Simulation summary

reaction Al(N(CH3)2)I* → AlI* + N(CH3)2* on Al/Cu-terminated θ-CuAl2(101)
functional: optB88-vdW//rev-vdW-DF2
remark: the same calculation in rev-vdW-DF2 missed its lab check
barrier height from the adsorbed reactant to the transition state: 0.69 eV